First-principles data

orthorhombic MnIn8V7O32 [Fmm2, No. 42] was studied in r²SCAN, where its ρ equals 4.72 g cm⁻³, its formation energy ΔEcp relative to the most competing phases equals 22 meV per atom and its cohesive energy of the solid equals 5.24 eV per atom.
Within r²SCAN, hexagonal Zr9W4B [P63/mmc, No. 194] is found to have a ρ of 9.33 g cm⁻³, a formation energy ΔEcp relative to the most competing phases of 58 meV per atom, a cohesive energy of the solid of 6.49 eV per atom and a density of states at the Fermi level of 0.71 per eV per atom.
tetragonal NdCu9Sn4 [I4/mcm, No. 140] was studied in r²SCAN, where its ρ equals 8.76 g cm⁻³, its formation energy ΔEcp relative to the most competing phases equals 0 meV per atom and its density of states at the Fermi level equals 0.22 per eV per atom.
tetragonal Sr3WN4 [P-421c, No. 114] was studied in r2SCAN+rVV10, where its ρ equals 6.10 g cm⁻³, its formation energy ΔEcp relative to the most competing phases equals 127 meV per atom and its cohesive energy of the solid equals 5.26 eV per atom.
Within r²SCAN, tetragonal NdMnIrSi2 [P4/nmm, No. 129] is found to have a ρ of 8.28 g cm⁻³, a formation energy ΔEcp relative to the most competing phases of 78 meV per atom and a density of states at the Fermi level of 0.53 per eV per atom.
Within r2SCAN+rVV10, monoclinic HgCd2Te3 [Cc, No. 9] is found to have a ρ of 6.46 g cm⁻³, a formation energy ΔEcp relative to the most competing phases of 4 meV per atom and a cohesive energy of the solid of 2.21 eV per atom.
tetragonal Lu16V15SbO64 [I-4m2, No. 119] was studied in r²SCAN, where its ρ equals 6.35 g cm⁻³, its formation energy ΔEcp relative to the most competing phases equals 14 meV per atom and its cohesive energy of the solid equals 6.57 eV per atom.
When Cu2CdGeTe4 (I-42m) is measured, the density is 6.05 g/cm³ (tetragonal). stannite Cu2CdGeTe4 was studied in r2SCAN+rVV10, where its ρ equals 6.06 g cm⁻³, its formation energy ΔEcp relative to the most competing phases equals 13 meV per atom and its cohesive energy of the solid equals 3.16 eV per atom.